First-principles data

According to r²SCAN shifted to the HSE06 gap, IrF3 (space group R-3c) has a refractive index at long wavelengths of 2.01, an electronic permittivity of 4.03, a refractive index at 589 nm of 2.10, a birefringence at long wavelengths of 0.045, a birefringence at 589 nm of 0.056 and a Abbe number of 13.
According to r²SCAN+rVV10 shifted to the HSE06 gap, monoclinic Na<sub>2</sub>Ca<sub>3</sub>PaTe<sub>6</sub> (space group C2/m) has a refractive index at long wavelengths of 2.35, an electronic permittivity of 5.51, a refractive index at 589 nm of 2.48, a birefringence at long wavelengths of 0.039, a birefringence at 589 nm of 0.050 and an onset of direct absorption at 1 per μm of 3.51 eV.
According to r²SCAN+rVV10 shifted to the HSE06 gap, monoclinic K<sub>3</sub>Pm<sub>2</sub>TbTe<sub>6</sub> (space group C2/m) has a refractive index at long wavelengths of 2.51, an electronic permittivity of 6.29, a refractive index at 589 nm of 2.84, a birefringence at long wavelengths of 0.184, a birefringence at 589 nm of 0.341 and an onset of direct absorption at 1 per μm of 2.73 eV.
At the r²SCAN+U shifted to the HSE06 gap level, monoclinic Ca<sub>2</sub>Cr<sub>2</sub>O<sub>7</sub> (space group C2/m) shows a refractive index at long wavelengths of 2.30, an electronic permittivity of 5.27, a refractive index at 589 nm of 3.10, a birefringence at long wavelengths of 0.841, a birefringence at 589 nm of 2.328 and an onset of direct absorption at 1 per μm of 2.22 eV.
At the r²SCAN shifted to the HSE06 gap level, orthorhombic TiSn<sub>3</sub>O<sub>8</sub> (space group Immm) shows a refractive index at long wavelengths of 2.05, an electronic permittivity of 4.19, a refractive index at 589 nm of 2.10, a birefringence at long wavelengths of 0.134, a birefringence at 589 nm of 0.142 and a Abbe number of 27.
According to r²SCAN+rVV10 shifted to the HSE06 gap, monoclinic C<sub>14</sub>H<sub>8</sub>Cl<sub>2</sub>N<sub>4</sub> (space group P2<sub>1</sub>/c) has a refractive index at long wavelengths of 1.87, an electronic permittivity of 3.48, a refractive index at 589 nm of 1.93, a birefringence at long wavelengths of 0.409, a birefringence at 589 nm of 0.468 and a Abbe number of 16.
According to r²SCAN+rVV10 shifted to the HSE06 gap, orthorhombic AuAsS (space group Pca2<sub>1</sub>) has a refractive index at long wavelengths of 3.74, an electronic permittivity of 14.0, a refractive index at 589 nm of 4.86, a birefringence at long wavelengths of 1.041, a birefringence at 589 nm of 2.125 and an onset of direct absorption at 1 per μm of 1.20 eV.
At the r²SCAN+rVV10 shifted to the HSE06 gap level, monoclinic C<sub>9</sub>H<sub>14</sub>ClNO<sub>6</sub> (space group C2/c) shows a refractive index at long wavelengths of 1.70, an electronic permittivity of 2.90, a refractive index at 589 nm of 1.74, a birefringence at long wavelengths of 0.307, a birefringence at 589 nm of 0.340 and a Abbe number of 26.
According to r²SCAN shifted to the HSE06 gap, Sr3Ag2Fe2O5S2 (space group I4/mmm) has a refractive index at long wavelengths of 2.42, an electronic permittivity of 5.84, a refractive index at 589 nm of 2.64, a birefringence at long wavelengths of 0.040, a birefringence at 589 nm of 0.003 and an onset of direct absorption at 1 per μm of 2.56 eV.
According to r²SCAN+rVV10 shifted to the HSE06 gap, monoclinic C<sub>12</sub>H<sub>11</sub>N<sub>3</sub>O<sub>5</sub> (space group P2<sub>1</sub>) has a refractive index at long wavelengths of 1.83, an electronic permittivity of 3.33, a refractive index at 589 nm of 1.90, a birefringence at long wavelengths of 0.187, a birefringence at 589 nm of 0.202 and a Abbe number of 12.
At the r²SCAN shifted to the HSE06 gap level, K2Li2NpS4 (space group C2/m) shows a refractive index at long wavelengths of 2.06, an electronic permittivity of 4.24, a refractive index at 589 nm of 2.16, a birefringence at long wavelengths of 0.160, a birefringence at 589 nm of 0.229 and an onset of direct absorption at 1 per μm of 2.86 eV.
According to r²SCAN+U shifted to the HSE06 gap, tetragonal Rb<sub>2</sub>CuNiCl<sub>6</sub> (space group I4/mmm) has a refractive index at long wavelengths of 1.96, an electronic permittivity of 3.86, a refractive index at 589 nm of 2.16, a birefringence at long wavelengths of 0.208, a birefringence at 589 nm of 0.368 and an onset of direct absorption at 1 per μm of 2.63 eV.